Hf3TiAl8 (space group R3m), Sc substituting for Ti, 1 in 4 / r²SCAN+D3(BJ)+SOC / density of states within about 0.4 eV of the Fermi level: 0.350 states/eV per atom
tetragonal Ni2PdWGe2 (space group P4mm), neutral boron interstitial, 24-site supercell / HSE / density of states within about 0.4 eV of the Fermi level: 0.386 states/eV per atom
rhombohedral Zn3NiSc2 (space group R-3m), neutral scandium antisite on the nickel site, 24-site supercell / GGA-PBEsol / density of states within about 0.4 eV of the Fermi level: 0.828 states/eV per atom
trigonal Ru7Ta5 (space group P-3m1) / GGA-PBEsol / density of states within about 0.4 eV of the Fermi level: 1.061 states/eV per atom
orthorhombic PtScGe (space group Pnma) / SOGGA / density of states within about 0.4 eV of the Fermi level: 0.432 states/eV per atom
triclinic Ga22Li2Ge3 (space group P1), near configuration / HSE (remark: doubtful) / density of states within about 0.4 eV of the Fermi level: 0.285 states/eV per atom
monoclinic Al3Ru6NbTi2 (space group C2/m), neutral ruthenium vacancy (next to 4 Al, 1 Nb and 3 Ti), 24-site supercell / optB88-vdW / density of states within about 0.4 eV of the Fermi level: 0.621 states/eV per atom
monoclinic Au6Pd5 (space group C2/m), cadmium substitutional on palladium (next to 6 Au and 6 Pd), substituted fraction x = 1/15 / optPBE-vdW / density of states within about 0.4 eV of the Fermi level: 0.669 states/eV per atom